First-principles data

Compound  Space group  Functional  Mixing energy relative to SrCaCuN and BaCaCuN in the Cmcm structure [meV/atom]
BaSrCa2Cu2N2  Amm2, No. 38  r2SCAN+D3(BJ)-ATM  3.344